Computed values

LAK on r²SCAN geometries run on 3C-SiC (F-43m) with Tl on 6.25% of the Si sites (3.0×10²¹ cm⁻³), periodic array of neutral dopants, at the undoped r2SCAN lattice, no spin-orbit coupling (remark: not checked against measurements; its carriers are neither clearly free nor bound; the valence band edge is ill-defined) finished: theoretical centre of gravity of the minority-spin impurity band in the band gap above the top of the valence band = 0.16 eV, theoretical E_min − EV for the minority-spin impurity band in the band gap = -0.09 eV, theoretical in-gap IB maximum, E_max − Ev (minority spin) = 0.41 eV, minority-spin in-gap impurity band filling = 71 %, Tl contribution to the minority-spin impurity band in the band gap = 16 %, percentage of the dopant-induced minority-spin band in the gap residing on the atoms next to thallium = 37 %
HSE06 on r²SCAN+rVV10 geometries run on HfS2 (P-3m1) with P on 5.56% of the S sites (1.7×10²¹ cm⁻³), ordered uncharged dopants in a bulk layered crystal, r2SCAN+rVV10-optimized lattice of the undoped material, spin-orbit effects ignored (remark: not checked against measurements; the valence band edge is ill-defined) finished: theoretical centre of gravity of the minority-spin impurity band in the band gap above the top of the valence band = 0.69 eV, theoretical E_min − EV for the minority-spin impurity band in the band gap = 0.52 eV, theoretical in-gap IB maximum, E_max − Ev (minority spin) = 1.05 eV, minority-spin in-gap impurity band filling = 0.0 %, P contribution to the minority-spin impurity band in the band gap = 34 %, percentage of the dopant-induced minority-spin band in the gap residing on the atoms next to phosphorus = 25 %